Computed values

compound; symmetry; case; method; theoretical band gap [eV]
ordered PtS1.5Se0.5; P21/m, monoclinic; -; BEEF-vdW; 0.5
ScPt4Al3; R-3m, rhombohedral; (11-20) face, film 6.4 angstroms in thickness; HSE12s; 0.0
Nb6Mo5Co; Immm; (001) surface, 6.7 Å film; GGA-PBEsol; 0.0
rhombohedral SmOF; -; (0001) face, film 12.8 angstroms in thickness; r²SCAN; 0.0
Zr3Te2Se; Cmcm, orthorhombic; -; HISS+SOC; 0.0
HfTa6Mo2; C2/m, monoclinic; -; GGA-PBEsol; 0.0
TaVGe; P-62m, hexagonal; -; BLYP; 0.0
Ru3Ga2Al; -; (010) slab, thickness ≈ 13 Å, indexed as {110} in the underlying cubic cell; GGA-PBEsol; 0.0
MgYAuAg; F-43m, cubic; (110) face, film 4.9 angstroms in thickness; HSE12+SOC; 0.0
ordered Ta0.5Nb0.5As2; P2/m, monoclinic; -; HSE03; 0.0
RuCoNi; I4mm, tetragonal; (100) face, film 10.2 angstroms in thickness; GGA-PBEsol; 0.0
HgTlCl; P4/nmm, tetragonal; (100) face, film 8.7 angstroms in thickness; HSE; 1.9